Calculated properties

a-SiO<sub>2</sub> (4.1 OH/nm²), reaction O-H* + Zr(NMe2)4 → O-Zr(NMe2)3* + HNMe2 (Zr(NMe2)4 = tetrakis(dimethylamido)zirconium) at a full inhibitor layer of (dimethylamino)trimethylsilane (bound by SiMe3(NMe2) + H* → SiC3H9* + C2H7N; 2.8 per nm²), cell footprint 1.45 nm², gas pressure set to 10 Pa
functional: transition-state theory on r2SCAN+rVV10
remark: not checked against measurements; one patch of a glass that a learned potential made; the slab has a lower form; with estimated vibrations
log₁₀ of the net reaction rate per surface site (s⁻¹) at 150 °C, side reactions ignored: -15.7
log₁₀ of the net reaction rate per surface site (s⁻¹) at 250 °C, side reactions ignored: -13.9
log₁₀ of the net reaction rate per surface site (s⁻¹) at 350 °C, side reactions ignored: -12.7

solid C4H16B2N2 (SMILES C[N+]1(C)[BH2-][N+](C)(C)[BH2-]1), molecular crystal, space group P-1, Z = 1 in the primitive cell
functional: r2SCAN+rVV10//rev-vdW-DF2
remark: the same calculation in rev-vdW-DF2 missed its lab check on differences between like compounds
static sublimation energy without vibrational contributions: 74.1 kJ mol⁻¹
sublimation enthalpy ΔH<sub>sub</sub> at 298 K: 69.0 kJ mol⁻¹